First-principles data

According to HSE06, Al-site Ge adjacent to Al-site Hf in aluminum nitride (charge +1, spin 1/2, about C1 symmetry, nucleus: N with 3 Al at 1.89 to 1.92 Å and 1 Ge at 1.91 Å, 1.91 Å from the atom with the most spin) (remark: this charge is never the stable one) has an isotropic ¹⁴N hyperfine coupling a of 45.7 MHz, an axial ¹⁴N hyperfine coupling b (A∥ = a + 2b) of 4.59 MHz, a quadrupole coupling eQVzz/h of ¹⁴N of 1.78 MHz, a field-gradient asymmetry η of 0.18, a net spin on the atom (in its Voronoi cell) of 0.102 electrons and a net s spin on the atom (in its PAW sphere) of 0.015 electrons.